Calculated properties

HfSn3Se4S4 (R3m), (1,1) superlattice / r2SCAN meta-GGA / formation energy: -0.71 eV/atom
In2Al2PAs3 (R3m) / DFT (PBE) / volume: 25.6 Å³/atom